DFT results

With HSE06, we obtain for SrNa₄Sb₂ [No. 166] a computed band-gap energy of 1.33 eV.
Calculations on Sn₅Ir₃Ba₂ [No. 72] with r2SCAN yield a density of electronic states at εF of 0.46 per eV per atom.
With r2SCAN shifted to the HSE06 gap, we obtain for RhAuS₂ [No. 13] a computed optical absorption onset relative to Eg of 0.02 eV, an E_onset (direct absorption, α = 10/μm) of 1.90 eV, a coefficient of direct absorption for 589 nm light of 16 per μm and an ideal PCE at 0.5 μm absorber thickness (direct transitions only) of 30.3 %.
With r2SCAN, we obtain for Pa₂GaMnO₈ [No. 12] an energy separation to the next valence band of the same spin of 0.00 eV.
Calculations on Au2SeBr3 [P-1] with r2SCAN+rVV10 yield a shear modulus G of 9.1 GPa, an E of 23.8 GPa, a Poisson's coefficient ν of 0.31, a density of 6.98 g/cm³, a bulk modulus of 18.5 GPa and an A^U of 3.4.
With r2SCAN shifted to the HSE06 gap, we obtain for GaGdRb₂Si₄O₁₂ [No. 15] a principal refractive index at 589 nm (17° from a) of 1.59, a real part of the refractive index for E ∥ b at 589 nm of 1.60 and a refractive index at 589 nm at 50° to the c axis of 1.60.
With r2SCAN+rVV10, we obtain for BiSeI [Pnma] an effective mass of holes in the c direction of 0.78 m_0, a hole effective mass along b of 1.0 m_0 and a hole effective mass along the a axis of 1.2 m_0.
Calculations on GaRaH₅ [No. 4] with r2SCAN yield a hole effective mass along b of 1.1 m_0, a m* of holes at 16° from the normal to (100) of 1.5 m_0 and a hole band mass in a direction inclined at 16° to [001] of 7.3 m_0.
Calculations on NbLiRb₂Te₄ [No. 70] with r2SCAN+rVV10 yield an energy above the convex hull of 38 meV per atom, a cohesive energy Ec of 3.42 eV per atom, a density of 4.28 g/cm³ and a formation energy per atom including spin-orbit coupling of -0.911 eV per atom.
Calculations on Cd₂LiK₃F₉ [No. 164] with r2SCAN yield a magnetic moment at the Cd site of 0.12 μ_B.
Calculations on InCl (indium(I) chloride) [No. 63] with r2SCAN with spin–orbit coupling yield a spin splitting of the valence band of 0.00 meV, a spin-splitting parameter α of the valence band of 0.00 eV Å, a conduction-band spin splitting Δc of 0.00 meV and a linear spin-splitting coefficient of the conduction band of 0.00 eV Å.
With r2SCAN, we obtain for ZnCuLa [No. 189] an average QTAIM atomic volume of La of 23.1 Å3, an average QTAIM atomic volume of Cu of 19.9 Å3 and an average QTAIM atomic volume of Zn of 19.7 Å3.
With r2SCAN+rVV10, we obtain for TmDy₃Na₄Se₈ [No. 166] an energy spacing of the two uppermost valence bands of 0.00 eV.
With r2SCAN, we obtain for Fe₂MgLa₂ [No. 65] a stiffness coefficient c11 of 73.5 GPa, a stiffness coefficient c12 of 30.5 GPa, a stiffness coefficient c13 of 38.2 GPa, a stiffness coefficient c22 of 65.1 GPa, a stiffness coefficient c23 of 22.5 GPa and a stiffness coefficient c33 of 56.2 GPa.
Calculations on AuRhSc₂ [No. 123] with r2SCAN yield a plasma frequency of 6.05 eV, a Fermi-surface rms average of vF of 6.58 ×10⁵ m/s, a figure of merit ρ0λ of 9.33 ×10⁻¹⁶ Ω m², a smallest intraband plasma frequency of 5.69 eV, a plasma frequency along the direction where it is highest of 6.71 eV and a resistivity–mean free path product along the best axis of 8.10 ×10⁻¹⁶ Ω m².
With r2SCAN, we obtain for Sc4AuSiN [Cmcm] an electric field gradient Vzz at Si of -1.32 ×10²¹ V/m², a quadrupole asymmetry parameter for silicon of 0.17, an electric field gradient Vzz at N of 2.32 ×10²¹ V/m², a quadrupole asymmetry parameter for nitrogen of 0.06, a N quadrupolar coupling magnitude of 1.15 MHz and a highest N NQR frequency of 0.878 MHz.